As on Ge's site next to interstitial F in diamond-cubic Ge in Fd-3m (at the measured lattice, charge 0, C3v symmetry) was studied in r2SCAN meta-GGA (remark: the cell may be too small), where its d_min(F–Ge) at the defect (64-atom host supercell, 1 k-point) equals 1.999 Å and its total spin magnetic moment equals 0 μB.

Mo at an interstitial site in Si2CN4 in No. 41 was studied in HSE06 hybrid DFT (remark: a lower state may be missing; less sure for a partly filled d or f shell; the host's gap may be too narrow; this method missed its lab check), where its charge-state transition level (1-/0) referenced to the VBM equals 3.68 eV and its charge-state transition level (1-/0) under the CBM equals 2.11 eV.